At the r²SCAN with HSE06 band edges level, Sr6ZrO8 (Fm-3m) shows a p-type pinning level above the valence band edge of 1.38 eV and an E_C − E_F at the n-type dopability limit of -0.07 eV. At the r²SCAN+rVV10 with HSE06 band edges level, YSbS3 (P21/m) shows a p-type pinning level above the valence band edge of -0.06 eV and an E_C − E_F at the n-type dopability limit of 0.18 eV. At the r²SCAN with HSE06 band edges level, Ca2VO4Cl (Pbcm) (remark: only lower bounds) shows a p-type pinning level above the valence band edge of 0.86 eV and an E_C − E_F at the n-type dopability limit of -0.36 eV. At the r²SCAN+rVV10 with HSE06 band edges level, SrSeO3 (P21/c) shows a p-type pinning level above the valence band edge of 0.89 eV and an E_C − E_F at the n-type dopability limit of 2.09 eV. At the r²SCAN with HSE06 band edges level, CdGeN2 (Pna21) shows a p-type pinning level above the valence band edge of 1.41 eV and an E_C − E_F at the n-type dopability limit of -1.16 eV. At the r²SCAN with HSE06 band edges level, RbDyO2 (R-3m) (remark: only lower bounds) shows a p-type pinning level above the valence band edge of 0.43 eV and an E_C − E_F at the n-type dopability limit of 1.22 eV. According to r²SCAN with HSE06 band edges, Ag2Al2SeS3 (C2) has a p-type pinning level above the valence band edge of 0.19 eV and an E_C − E_F at the n-type dopability limit of 1.03 eV. At the r²SCAN with HSE06 band edges level, ordered Hf0.75Ti0.25O2 (I-42m) (remark: only lower bounds) shows a p-type pinning level above the valence band edge of 1.83 eV and an E_C − E_F at the n-type dopability limit of 0.77 eV. At the r²SCAN with HSE06 band edges level, K2CdO2 (Pbcn) (remark: only lower bounds) shows a p-type pinning level above the valence band edge of 0.40 eV and an E_C − E_F at the n-type dopability limit of -0.51 eV. At the r²SCAN with HSE06 band edges level, half-Heusler ScPdSb (F-43m) shows a p-type pinning level above the valence band edge of -1.35 eV and an E_C − E_F at the n-type dopability limit of -0.54 eV. According to r²SCAN with HSE06 band edges, Ba4La3F17 (P1) (remark: only lower bounds) has a p-type pinning level above the valence band edge of 0.80 eV and an E_C − E_F at the n-type dopability limit of 1.39 eV. According to r²SCAN with HSE06 band edges, DyBi2O4I (P4/mmm) has a p-type pinning level above the valence band edge of 0.34 eV and an E_C − E_F at the n-type dopability limit of -0.39 eV. At the r²SCAN with HSE06 band edges level, BiRuSe (P21/c) shows a p-type pinning level above the valence band edge of -0.11 eV and an E_C − E_F at the n-type dopability limit of -0.59 eV. At the r²SCAN with HSE06 band edges level, laurionite-type Pb(OH)I (remark: only lower bounds) shows a p-type pinning level above the valence band edge of 0.66 eV and an E_C − E_F at the n-type dopability limit of 1.45 eV. At the r²SCAN with HSE06 band edges level, MgCuP (Pnma) shows a p-type pinning level above the valence band edge of -0.99 eV and an E_C − E_F at the n-type dopability limit of 0.04 eV. At the r²SCAN+rVV10 with HSE06 band edges level, C13H20N2O (P-1) shows a p-type pinning level above the valence band edge of 0.87 eV and an E_C − E_F at the n-type dopability limit of 1.88 eV. According to r²SCAN with HSE06 band edges, MoO3 (P63/m) has a p-type pinning level above the valence band edge of 1.31 eV. At the r²SCAN+rVV10 with HSE06 band edges level, ordered In0.25Al0.75Sb (P-43m) shows a p-type pinning level above the valence band edge of -0.49 eV and an E_C − E_F at the n-type dopability limit of -0.10 eV. According to r²SCAN+rVV10 with HSE06 band edges, CdZnSe2 (Cm) has a p-type pinning level above the valence band edge of -0.36 eV and an E_C − E_F at the n-type dopability limit of -0.50 eV. According to r²SCAN with HSE06 band edges, Cu6TaNbSe8 (F-43m) (remark: only lower bounds) has a p-type pinning level above the valence band edge of -0.45 eV and an E_C − E_F at the n-type dopability limit of 0.50 eV. According to r²SCAN with HSE06 band edges, LaGaOS2 (Pbcm) (remark: only lower bounds) has a p-type pinning level above the valence band edge of 0.28 eV and an E_C − E_F at the n-type dopability limit of 0.82 eV. According to r²SCAN+rVV10 with HSE06 band edges, AgMg2AlTe4 (I-42m) has a p-type pinning level above the valence band edge of 0.62 eV and an E_C − E_F at the n-type dopability limit of 1.09 eV. According to r²SCAN with HSE06 band edges, CaGa2S4 (Fddd) has a p-type pinning level above the valence band edge of 0.21 eV and an E_C − E_F at the n-type dopability limit of 1.07 eV. At the r²SCAN with HSE06 band edges level, Mg2ZnO3 (P-3m1) shows a p-type pinning level above the valence band edge of 0.54 eV and an E_C − E_F at the n-type dopability limit of 1.03 eV. According to r²SCAN with HSE06 band edges, BaZnTe2O7 (Ama2) has a p-type pinning level above the valence band edge of 1.16 eV. At the r²SCAN with HSE06 band edges level, Al4C2SeS (I-4) shows a p-type pinning level above the valence band edge of 1.12 eV and an E_C − E_F at the n-type dopability limit of -0.89 eV. According to r²SCAN with HSE06 band edges, Tm2Ti2O7 (Fd-3m) has a p-type pinning level above the valence band edge of 1.57 eV and an E_C − E_F at the n-type dopability limit of 0.80 eV. According to r²SCAN with HSE06 band edges, YSc3O6 (Ia-3) has a p-type pinning level above the valence band edge of 0.72 eV and an E_C − E_F at the n-type dopability limit of -0.33 eV. According to r²SCAN with HSE06 band edges, NaErS2 (R-3m) has a p-type pinning level above the valence band edge of 0.50 eV and an E_C − E_F at the n-type dopability limit of -0.49 eV. At the r²SCAN+rVV10 with HSE06 band edges level, Sr3AlAs3 (Cmce) shows a p-type pinning level above the valence band edge of -0.21 eV and an E_C − E_F at the n-type dopability limit of -0.05 eV. At the r²SCAN+rVV10 with HSE06 band edges level, RhTe6I3 (R-3c) shows a p-type pinning level above the valence band edge of -0.02 eV. At the r²SCAN with HSE06 band edges level, rhombohedral B4C (remark: Its two limits cross in one growth, so at every Fermi level some native defect's formation energy is below zero, and by these energies the crystal would disorder or decompose in that growth) shows a p-type pinning level above the valence band edge of 0.46 eV and an E_C − E_F at the n-type dopability limit of 2.40 eV.